{"compound": "YPtAuAg", "space_group": "I-4m2", "system": "+0.5% uniaxial strain along [001]", "method": "PBEsol", "remark": "without LO-TO splitting", "top zone-centre optical mode [cm⁻¹]": 194}
{"compound": "orthorhombic SnGe5", "space_group": "Imm2, orthorhombic", "method": "HSEsol", "remark": "doubtful", "calculated direct gap E_g,dir [eV]": 0.365}
{"compound": "triclinic Pt2Te2Cl3F", "space_group": "P1, triclinic", "method": "GAM", "remark": "doubtful: it includes the strain energy of another functional's geometry", "heat of formation [eV/atom]": -0.60}
{"compound": "rhombohedral CdSrICl3", "space_group": "R3m, rhombohedral", "method": "PET-OMat-S (machine-learned potential)", "remark": "doubtful: it relaxed to a cell whose proportions differ from the given one's by over 8%", "bulk modulus K [GPa]": 14}